Calculated properties

Calculations on a vacuum-separated ZrO₂ (110) slab containing 8 cation layers and constructed from the monoclinic structure (space group P21/c) (with 3 HCl taken up on each face per 39 Å² cell) with r²SCAN+rVV10 (remark: not checked against measurements; sensitive to the arrangement of H) yield a size of the vacuum-level shift from one face to the other of 0.00 eV and an ionisation potential shift relative to the clean slab (measured from the bulk valence band maximum, averaged over the two faces) of 2.76 eV.
With r²SCAN on r²SCAN+rVV10 geometries, we obtain for a free-standing rutile (P42/mnm) TiO₂(100) slab with 6 cation layers (2×2 cell, with 3 × (O replaced by NH) on each face per 54 Å² cell) (remark: not checked against measurements; sensitive to the arrangement of H) a size of the vacuum-level shift from one face to the other of 0.03 eV.
With HSE06 on r²SCAN+rVV10 geometries, we obtain for a vacuum-separated HfO₂ (001) slab containing 6 cation layers and constructed from the monoclinic structure (space group P21/c) (with 2 HF taken up on each face per 26 Å² cell) (remark: not checked against measurements; sensitive to the arrangement of H) a size of the vacuum-level shift from one face to the other of 0.60 eV and an ionisation potential shift relative to the clean slab (measured from the bulk valence band maximum, averaged over the two faces) of -0.08 eV.
With PBEsol on r²SCAN+rVV10 geometries, we obtain for a vacuum-separated Hf₀.₅Zr₀.₅O₂ (110) slab containing 6 cation planes and constructed from the tetragonal structure (space group P42/nmc) (indexed on a 3.6 × 3.6 × 5.2 Å cell, Hf and Zr in alternate planes, with 2 HF taken up on each face per 26 Å² cell) (remark: not checked against measurements; it may have no barrier to the lower form; sensitive to the arrangement of H; only metastable) a size of the vacuum-level shift from one face to the other of 0.00 eV.